{"compound": "reaction Al(Cp)* → Al* + (Cp)* on Al-terminated θ-CuAl2(001) precovered with 10.9 Al per nm²", "system": "1.46 nm² surface supercell", "method": "RPBE//rev-vdW-DF2", "remark": "this method puts whole depositions too far uphill; the surface itself rearranges; an adsorbed state may be short-lived", "reaction energy (each species adsorbed separately) [eV]": 0.04}
{"compound": "amorphous InGaZnO4 (cooled at 270 K/ps)", "system": "O atom (bonded to 3 In and 1 Ga; 2.68 Å from the defect) at interstitial H (charge -1; as H on metal; nearest metals Ga at 1.6 Å, Ga at 2.3 Å, In at 2.5 Å, Ga at 3.0 Å and Ga at 3.2 Å)", "method": "DFT-r2SCAN", "remark": "not checked against measurements; a learned potential made the glass; usually not the lowest form at this charge; without the cell's charged background, about 0.2 eV higher per unit of positive charge; with the core hole its sign may differ", "initial-state O 1s binding-energy shift (relative to its element's mean in the defect-free film) [eV]": 0.19, "initial-state O 1s binding-energy shift (relative to the same atom without the defect) [eV]": -0.04}
{"compound": "polar orthorhombic (Pca21) ZrO2", "system": "stress-free, uniform polarization reversal through the tetragonal structure", "method": "DFT (LDA)", "remark": "not checked against measurements", "switching barrier [meV per formula unit]": 39.0}
{"compound": "third intermediate in the aqueous cleavage of the Ge-O bond of Ge(OH)F2-OGe(OH)3 (a cluster model of GeO2) by HF with H3O⁺", "system": "3 further explicit waters, etchant at 1 mol/L, its parts already together, associative path; at this point: adduct", "method": "ωB97M-V/SMD//B3LYP-D4", "Ge-O Wiberg bond order (bond to the leaving group)": 0.45, "intrinsic atomic orbital charge on the central Ge [e]": 1.84, "intrinsic atomic orbital charge on the leaving O [e]": -0.80}
{"compound": "a-InGaO (In:Ga = 1:5)", "system": "Ga atom (neighbours O at 1.89, 1.91, 1.93, 1.93 and 2.01 Å; nearest metal Ga at 2.87 Å; 3.29 Å from the defect) at an O vacancy holding one H (charge 0; as H on metal; the missing O was bonded to 3 Ga; nearest metals Ga at 1.8 Å, Ga at 1.9 Å, Ga at 2.2 Å, Ga at 3.3 Å and In at 3.9 Å)", "method": "LAK on r2SCAN geometries", "remark": "not checked against measurements; a learned potential made the glass; the structure isn't a minimum in HSE06; the isotropic part lacks core polarization; this form is never the stable one in HSE06", "isotropic ⁶⁹Ga hyperfine coupling [MHz]": 130, "principal ⁶⁹Ga hyperfine value (smallest in size) [MHz]": 125, "principal ⁶⁹Ga hyperfine value (middle in size) [MHz]": 126, "principal ⁶⁹Ga hyperfine value (largest in size) [MHz]": 140}
{"compound": "β-Si3N4", "system": "phosphorus dopant on a nitrogen site, charge -1, spin 1/2, on the N site with 3 Si at a mean 1.74 Å, about C1 symmetry, nucleus: Si with 4 N at 1.73 to 1.75 Å, 3.16 Å from the atom with the most spin", "method": "PBEsol on HSE06 geometries", "remark": "this charge is never the stable one; the isotropic part lacks core polarization", "isotropic ²⁹Si hyperfine coupling a [MHz]": -100, "axial ²⁹Si hyperfine coupling b (A∥ = a + 2b) [MHz]": -3.63}
{"compound": "amorphous SiBCN with 8 at.% H (Si28B24N54C8H10 model)", "system": "reaction Si-N + H2 → Si-H + H-N of one molecule with one Si-N bond, at one representative 1.74 Å Si–N bond, attacked Si coordinated by 4 N, leaving N by 1 B and 2 Si at 116° and 121° to that bond", "method": "r2SCAN+rVV10", "remark": "not checked against measurements; the glass is a bond-switching model; other bonds change too; this glass's gap and easiest reactions may be those of defects", "energy of the molecule beside the bond before it reacts (relative to the free gas and the empty glass) [eV]": 0.44}
{"compound": "Si", "space_group": "Fd-3m, cubic", "system": "ordered alloy formed by replacing 1 out of every 16 Si atoms with Sb, charge-neutral Si15Sb cell with F-43m symmetry, sheared on the (111) plane in the [11-2] direction, remaining stresses relaxed to zero", "method": "DFT-r2SCAN", "distance between the Si-Si neighbours that the load stretches most (at 38.5% shear strain) [Å]": 2.465, "distance between the Si-Si neighbours that the load stretches most (at 42% shear strain) [Å]": 2.478, "distance between the Si-Si neighbours that the load stretches most (at 44.2% shear strain) [Å]": 2.482, "distance between the Si-Si neighbours that the load stretches most (at 45.5% shear strain) [Å]": 2.483, "distance between the Si-Si neighbours that the load stretches most (at 47.2% shear strain) [Å]": 2.484, "distance between the Si-Si neighbours that the load stretches most (at 49% shear strain) [Å]": 2.485}
{"compound": "amorphous oxide with a metal composition of In:Ga:Zn = 3:1:2", "system": "Zn atom (bonded to 4 O; 3.25 Å from the defect) at an O vacancy holding one H (charge -1; as H on metal; the missing O was bonded to 2 In, 1 Ga and 1 Zn; nearest metals Ga at 1.9 Å, Zn at 1.9 Å, In at 2.1 Å, In at 2.3 Å and In at 3.7 Å)", "method": "LAK on r2SCAN geometries", "remark": "such values missed their lab check; a learned potential made the glass; metals trap two of the electrons, and in HSE06 such forms are almost never as stable as charge +1", "quadrupole coupling C_Q of ⁶⁷Zn [MHz]": -20.4}
{"compound": "an isolated pair of neutral Cr and Ag atoms", "system": "lowest electronic state found, positive if the Ag end is positive", "method": "scalar-relativistic r2SCAN", "dipole moment (0.25 Å apart) [D]": -0.43, "dipole moment (0.3 Å apart) [D]": 1.03, "dipole moment (0.35 Å apart) [D]": 1.54, "dipole moment (0.4 Å apart) [D]": 1.47, "dipole moment (0.45 Å apart) [D]": 1.64, "dipole moment (0.5 Å apart) [D]": 1.99}
{"compound": "LaPtGe", "space_group": "I41md", "system": "r2SCAN structure", "method": "HSE06 + Boltzmann transport with a constant mean free path", "remark": "the same calculation in r2SCAN missed its lab check", "ordinary weak-field Hall coefficient at 295 K (negative if electron-like) (field along a) [×10⁻¹⁰ m³/C]": 3.41, "ordinary weak-field Hall coefficient at 295 K (negative if electron-like) (field along c) [×10⁻¹⁰ m³/C]": 0.140, "ordinary weak-field Hall coefficient at 295 K (negative if electron-like) (averaged over directions) [×10⁻¹⁰ m³/C]": 2.32}
{"compound": "CH2CHCHCH2O adsorbed on the Ru (10-15) facet", "method": "rev-vdW-DF2", "net Bader charge on the adsorbate [e]": -0.67, "work function change on adsorption (one adsorbate per 1.35 nm²) [eV]": -0.29, "highest harmonic wavenumber of the adsorbate [cm-1]": 3058}
{"compound": "an O vacancy with added 2 F near the interface of amorphous SiO2 on amorphous InGaZnO4 (model 2)", "system": "1.7 Å into the amorphous SiO2 from interface 1", "method": "DFT-r2SCAN", "remark": "one site in one model; not checked against measurements", "binding energy (positive if bound) relative to 2 separate atoms of interstitial F 5.4 Å into the amorphous SiO2 (Fermi level at the CBM of amorphous InGaZnO4) [eV]": 8.03}
{"compound": "amorphous In-Ga oxide (In:Ga = 1:2)", "system": "O atom (bonded to 1 In and 2 Ga; 3.57 Å from the defect) at an O vacancy holding one H (charge +1; as H on metal; the missing O was bonded to 2 In and 2 Ga; nearest metals Ga at 1.8 Å, Ga at 2.2 Å, In at 2.3 Å, In at 2.7 Å and Ga at 3.5 Å)", "method": "HSE06 on r2SCAN geometries", "remark": "such values missed their lab check; a learned potential made the glass; includes a lasting rearrangement of the glass", "quadrupole coupling C_Q of ¹⁷O [MHz]": 5.35}
{"compound": "rhombohedral TaLiO3", "space_group": "R3c, rhombohedral", "system": "structure type LiNbO3, uniaxial strain ⊥ (0001), laterally clamped", "method": "DFT-r2SCAN", "remark": "past the first instability in r2SCAN", "in-plane normal stress (along [2-1-10], at the highest stress, positive in tension) [GPa]": 5.68, "in-plane normal stress (perpendicular to [2-1-10] in the plane, at the highest stress, positive in tension) [GPa]": 5.68, "shortest Ta-O distance (among the unstrained crystal's neighbours, at the highest stress) [Å]": 1.87, "longest Ta-O distance (among the unstrained crystal's neighbours, at the highest stress) [Å]": 2.37, "shortest Li-O distance (among the unstrained crystal's neighbours, at the highest stress) [Å]": 2.2, "longest Li-O distance (among the unstrained crystal's neighbours, at the highest stress) [Å]": 2.37}
{"compound": "monoclinic ZrHfO4", "space_group": "P2_1, monoclinic", "system": "boron dopant on a hafnium site, alloy with an ordered atomic arrangement", "method": "DFT-HSE06", "remark": "not checked against measurements", "lowest stable charge [e]": -1}
{"compound": "ruthenium interstitial in amorphous Ga2O3", "system": "+4 charge state, Fermi level at the middle of the gap, averaged over supercells using the most stable site in each", "method": "DFT-r2SCAN", "remark": "not checked against measurements; a learned potential made the glass", "solution energy (against bulk Ru) [eV]": 0.80, "solution energy (against a free Ru atom) [eV]": -5.47}
{"compound": "CCCC adsorbed on Si-terminated C54-TiSi2(111)", "method": "RPBE//rev-vdW-DF2", "remark": "the same calculation in rev-vdW-DF2 missed its lab check; the surface itself rearranges", "formation energy (against CH4(g) and H2(g)) [eV]": 8.28}
{"compound": "zinc-blende AlP", "system": "antimony dopant on an aluminum site, charge state q = 0", "method": "DFT-r2SCAN", "on-site force constant of Sb (in any direction) [eV/Å²]": 9.0}
{"compound": "amorphous Al2O3 with a surface fluorine density of 7.2 nm⁻²", "system": "S atom (bonded to 2 H, and to Al of the surface; donating an H bond to F) of intact adsorbed H2S, θ = 0.90 nm⁻²", "method": "HSE06 ΔSCF on r2SCAN+rVV10 geometries", "remark": "not checked against measurements; one small patch, and a learned potential made the glass; the surface is metastable, as it has a lower form; a bond of the surface opens", "core-level S 2p3/2 binding-energy shift (relative to S bonded to 2 H in gaseous H2S) [eV]": 0.99}
{"compound": "wurtzite GaN", "space_group": "P6_3mc, hexagonal", "system": "hydrogen–lithium complex (H_i–Li_Ga), total magnetic moment 1 μB for q = 0 and 0 μB for q = -1", "method": "DFT-HSE06", "mass-weighted displacement ΔQ between the charge states (0/-1) [amu^½ Å]": 1.80, "largest displacement of an atom between the charge states (0/-1) [Å]": 0.15}
{"compound": "MoOCl4 adsorbed on Si-terminated tetragonal MoSi2(112) precovered with 12.1 O per nm²", "system": "1.24 nm² cell", "method": "rev-vdW-DF2", "remark": "this method missed its lab check on clean surfaces; the surface itself rearranges; an adsorbed state may be short-lived; it may split as it lands; the layer has a lower arrangement that the search missed; may include a further rebuilding of the surface", "adsorption energy (negative if bound) [eV]": -1.84}
{"compound": "amorphous oxide with a metal composition of In:Ga:Zn = 1:3:2", "system": "Ga atom (with a share of the trapped electrons; neighbours O at 1.87, 1.89 and 1.94 Å; nearest metal Ga at 2.48 Å; 1.52 Å from the defect) at an O vacancy holding one H (charge -1; as H on metal; the missing O was bonded to 1 In and 2 Ga; nearest metals Ga at 1.5 Å, Ga at 1.7 Å, In at 2.7 Å, Zn at 3.1 Å and In at 3.5 Å)", "method": "DFT-r2SCAN", "remark": "such values missed their lab check; a learned potential made the glass; metals trap two of the electrons, and in HSE06 such forms are almost never as stable as charge +1", "quadrupole coupling C_Q of ⁷¹Ga [MHz]": 26.8, "field-gradient asymmetry η": 0.81}
{"compound": "single Zn interstitial in a-C:H with 36% H content", "system": "midgap Fermi level", "method": "PBEsol on r2SCAN geometries", "remark": "not checked against measurements; the glass is a bond-switching model; no lower charge was tried", "most stable charge state [e]": 0.00}